Calculated properties

Formula & System & Functional & Remark & Result \\
\hline
MoO$_{2}$Cl$_{2}$ on clean Cu(100) & coverage 0.99 per nm², reacted: split into MoO2Cl (on Cu) and Cl (on Cu), 1 Mo-Cl bond opened & rev-vdW-DF2 & the same calculation in r2SCAN+rVV10 missed its lab check; other products may be lower & adsorption energy with surface reaction, referenced to the gas-phase molecule (exothermic negative) -1.76 eV \\
gaseous Fe(OH) & name: hydroxoiron & ωB97M-V//ωB97X-D3(BJ) & not checked against measurements & VDE of the anion 1.37 eV \\
gas-phase reaction BiH2(CF3) → BiH + CHF3 & - & r²SCAN-D4//PBE0-D3(BJ) & not checked against measurements; spin-orbit coupling is treated only roughly & ΔrH(298 K) -30.6 kJ/mol \\
surface reaction N$_{2}$H$_{4}$(ads) → 2 NH$_{2}$(ads) on Ru(0001) with NH preadsorbed at a coverage of 5.9 nm⁻² & 1.02 nm² cell & harmonic transition-state theory on r²SCAN+rVV10//rev-vdW-DF2 & the same calculation in rev-vdW-DF2 missed its lab check on clean surfaces' barriers; any barrier to entering the layer is left out & log10(s$_{r}$) at 300 °C, with s$_{r}$ the reactive sticking coefficient without blocking by the layer 0.0 \\